With PBEsol, we obtain for Cs2MgI2Cl2 (space group I4/mmm) (-1.5% uniaxial strain along [100]) (remark: without LO-TO splitting) a maximum zone-center phonon frequency (no LO-TO splitting) of 219 cm-1.